compound, space group, case, method, remark, result
dissociation of adsorbed H2 into 2 adsorbed H on Si-terminated Mo3Si(110) precovered with Si at 8.9 atoms/nm², -, simulation cell of 1.35 nm² in the surface plane, harmonic transition-state theory on rev-vdW-DF2, this method missed its lab check on clean surfaces' barriers; DFT didn't follow the whole path, decadic logarithm of the forward rate coefficient in s⁻¹ at 200 °C 7.0; decadic logarithm of the forward rate coefficient in s⁻¹ at 300 °C 7.8; decadic logarithm of the forward rate coefficient in s⁻¹ at 400 °C 8.3; base-10 logarithm of the per-site reverse rate constant in s⁻¹ at 300 °C and unit coverages 4.6; log10 of the reaction probability per gas-surface collision at 300 °C -3.9
Br-modified Al(110) (4.4 Br nm⁻² added to the bare surface), -, "recoil ejection of Br from the surface, momentum imparted along the outward normal to the topmost atom, Br, held to the surface by 1 Br-Al bond, 0.90 nm² surface cell at 0 K", r²SCAN, this method missed its lab check on differences between elements' cohesive energies, unrelaxed removal energy of neutral Br (all atoms fixed) 3.29 eV
4H-CSi, -, "complex formed by substitutional O on the C site and the H interstitial, k-type C site, M = 1 μB (q = 0), M = 0 μB (q = -1), metastable structure at q = 0", r²SCAN, one charge would lose its carrier to a band; such energies were too low in their lab check, vertical photoionization energy for electron emission from charge state -1 1.46 eV; vertical photoluminescence energy for hole capture at charge -1 1.15 eV
B1-phase ZnO with Sc occupying 8.33% of the cation sites and 4.17% of the cation sites vacant for charge compensation, -, "fully relaxed Zn42Sc4O48 supercell, one special quasi-random structure", HSE06 on r2SCAN+rVV10 geometries, not checked against measurements, ΔEv relative to wurtzite (anion alignment) 0.07 eV; CBM relative to wurtzite CBM (aligned at the anions) 0.32 eV
N-on-O substitutional defect near the amorphous HfO2/amorphous InGa3Zn2O8 heterointerface, -, "a-InGa3Zn2O8 side, 1.5 Å from interface 1, local coordination 2 Ga + 1 Hf", HSE06, one site in one model; the glass itself may hold the carrier; includes a wider rearrangement of the stack; not converged with the cell's size; this method missed its lab check; includes rebonding, mass-weighted displacement ΔQ between charge states +1 and -1 35.0 amu^½ Å
monoclinic HfO2, P21/c, "complex formed by substitutional N on the O site and substitutional S on the O site, charge 0, spin 1/2, on the O site with 4 Hf at a mean 2.20 Å and the O site with 3 Hf at a mean 2.08 Å, about C1 symmetry, nucleus: Hf with 6 O at 2.04 to 2.27 Å and 1 S at 2.43 Å, 4.15 Å from the atom with the most spin", r2SCAN on HSE06 geometries, this charge is never the stable one, Voronoi spin population of the atom 0.010 electrons
InP, -, "substitutional Fe on the In site, charge-state-specific ground-state geometry", HSE06, a doubtful electronic state, "(0/-1) charge transition level above the VBM at -1.5% hydrostatic volume change 0.599 eV; (0/-1) charge transition level above the VBM at +1.5% hydrostatic volume change 0.579 eV; CTL (0/-1) referenced to the valence band edge, -2% in-plane biaxial strain on (001) 0.512 eV; CTL (0/-1) referenced to the valence band edge, +2% in-plane biaxial strain on (001) 0.441 eV; CTL (0/-1) referenced to the valence band edge at -1% strain, uniaxial loading along [110] 0.544 eV; CTL (0/-1) referenced to the valence band edge at +1% strain, uniaxial loading along [110] 0.553 eV"
amorphous In-Ga oxide (In:Ga = 1:1), -, "Ga atom (bonded to 4 O; to 5 O without the defect; 2.53 Å from the defect) at an O vacancy with one H 2.1 Å away (charge -1; as H on metal; the missing O was bonded to 1 In and 2 Ga; the metals nearest to the vacant site are Ga at 1.4 Å, In at 1.7 Å, Ga at 2.5 Å, Ga at 3.4 Å and Ga at 3.4 Å)", LAK on r2SCAN geometries, "such values missed their lab check; a learned potential made the glass; the structure isn't a minimum in HSE06; metals trap two of the electrons, and in HSE06 such forms are almost never as stable as charge +1", ⁷¹Ga quadrupole coupling C_Q (eQV_zz/h) 29.0 MHz
cubic Y2O3, Ia-3, "Ti on Y's site, charge +2, spin 1/2, on the Y site with 6 O at a mean 2.28 Å, about C1 symmetry", DD-PBE0 on HSE06 geometries, -, summed spin population Σρ(O) 1.04 electrons; summed spin population Σρ(Ti) -0.02 electrons; summed spin population Σρ(Y) -0.03 electrons
α-Al2O3, R-3c, "Y on Al's site next to interstitial O, charge -1, spin 1/2, about C1 symmetry, nucleus: Al with 6 O at 1.84 to 2.04 Å, 1.9 Å from the atom with the most spin", PBEsol on HSE06 geometries, this charge is never the stable one; the isotropic part lacks core polarization, isotropic hyperfine parameter a for ²⁷Al -11.3 MHz; ²⁷Al anisotropic hyperfine constant b (A∥ = a + 2b) 0.73 MHz
hydroxylated (010) surface of β-Ga2O3 with OH densities of 5.8 nm⁻² (terminal) and 5.8 nm⁻² (bridging), -, "C atom (bonded to 3 H and O) of intact adsorbed MeOH, θ = 0.73 nm⁻²", HSE06 ΔSCF on r2SCAN+rVV10 geometries, not checked against measurements, C 1s binding energy shift relative to C bonded to 3 H and O in gas-phase methanol -0.52 eV
"Nb-doped In2O3 (Ia-3, 4.8×10²⁰ cm⁻³, 1.56% of In sites substituted)", -, "dopants: neutral and periodic, site neighbors: 6 O, lattice: undoped r2SCAN, site symmetry: 2, SOC: off", LAK on r2SCAN geometries, not checked against measurements, ratio of free-electron concentration to dopant concentration 2
cubic Co, Fm-3m, "foreign In atom on the (111) crystal face, indium adatom in a threefold fcc hollow of the terrace, coverage of one atom per 7.3 Å of step, on unreconstructed vicinal (332) with terraces of width 11.3 Å and close-packed B steps exposing triangular microfacets", PBEsol, -, local magnetic moment on In 0.1 μB
H diffusion along the (11-21)[1-100] symmetric tilt grain boundary in hcp Ti, -, -, r²SCAN, this method missed its lab check, interstitial H Em ∥ [1-100] 0.31 eV; interstitial H Em ∥ [11-2-6] 0.32 eV
cubic NW, Pm-3m, "O interstitial, energetically preferred kick-out site, O on the N site with the N atom pushed off-lattice, O coordinated by 4 W, H2O as O source, H2 as by-product", r²SCAN, "not checked against measurements; the lowest interstitial has a host atom off its site, which may take a high barrier to reach; in the undisturbed crystal it would dissolve less, bind to vacancies much more strongly and perhaps move faster", dissolution energy neglecting zero-point vibrations 0.34 eV; zero-point-corrected energy of solution ΔE_sol 0.12 eV
MoBr4 adsorbed on Mo(110) precovered with 14.3 Al per nm², -, 1.12 nm² cell, rev-vdW-DF2, this method missed its lab check on clean surfaces; it may split as it lands, "adsorption energy, with more negative values meaning stronger binding -3.78 eV"
zinc blende Al0.75Sc0.25N with As on 8.33% of the anion sites, -, "fully relaxed Al36Sc12N44As4 supercell, one special quasi-random structure", LDA, not checked against measurements, unit-cell dimension a 4.543 Å
cubic C, Fd-3m, "Fe interstitial, defects of charge +2 at 1 × 10²⁰ cm⁻³, no scattering by free electrons or holes", r2SCAN + T-matrix and Boltzmann transport, this method missed its lab check on dopants that give free carriers, lattice contribution to the thermal conductivity at 200 K 559 W/mK; lattice contribution to the thermal conductivity at 400 K 306 W/mK; lattice contribution to the thermal conductivity at 600 K 286 W/mK
Al on Sn's site in free-standing monolayer SnO, -, -, r2SCAN+rVV10, not checked against measurements, neutral formation energy relative to fcc aluminum and α-Sn -1.34 eV
amorphous In-Ga-Zn oxide (In:Ga:Zn = 4:1:1), -, "In atom (neighbours O at 2.12, 2.16, 2.19, 2.20 and 2.21 Å; H at 1.80 Å; nearest metal In at 2.96 Å; 1.8 Å from the defect) at an O vacancy holding two H (charge 0; as two H on metals; the missing O was bonded to 4 In; nearest metals In at 2.1 Å, In at 2.2 Å, In at 2.3 Å, In at 2.4 Å and Ga at 3.2 Å)", LAK ΔSCF on r2SCAN geometries, not checked against measurements; a learned potential made the glass, In 3d XPS binding energy shift vs. the mean over In atoms in the defect-free film -0.15 eV
zincblende BN, -, "Si interstitial, at the chemical-potential limit giving the lowest formation energy, Δμ(Si) = 0 eV (elemental reference)", r2SCAN with HSE06 band edges, a lower state may be missing; the guest may have taken a host atom's site; not checked against measurements, ΔHf (EF = E_VBM + Eg/2) 13.05 eV
bare Ta(110), -, "O atom (bonded to 3 Ta of the surface; one of 3 alike) of reacted RuO4 (split into ORu (on Ta) and 3 × O (on Ta)), coverage 0.81 per nm²", RPBE ΔSCF on r2SCAN+rVV10 geometries, "its lab check passed, but had no case like this; other products may be lower", "EB(O 1s) (EF = 0, calibrated to one experimental line) 530.57 eV"
"SiO2(101) (α-cristobalite, 4.9 single silanols/nm²)", -, "band of the Si-O stretch of O bonded to Mg and Si (the lower in wavenumber of 2 such; one mode per cell) at the reacting site before the step Mg-O-H* + Hf(NMe2)4 → Mg-O-Hf(NMe2)3* + HNMe2 (earlier: MgCp2 binds at O-H and loses Cp as CpH, then H2O replaces the grafted group's Cp with OH, releasing CpH), lateral cell size 1.6 nm²", rev-vdW-DF2, "other bonds also changed, which the equation doesn't show", average bond length for the stretching mode 1.594 Å
triclinic Ge4SSe3, P-1, "substitutional H on the Se site, ordered alloy phase, 2i site with 3 Ge in the first coordination shell, ⟨d⟩ = 2.57 Å, atoms exchanged with pure-element reservoirs", HSE06, not checked against measurements, ΔHf (EF = E_VBM + Eg/2) 1.89 eV; lowest-formation-energy charge state at midgap -1 e; charge-state +1 formation energy (EF at the VB maximum) 1.37 eV; charge-state -1 formation energy (EF at the VB maximum) 2.62 eV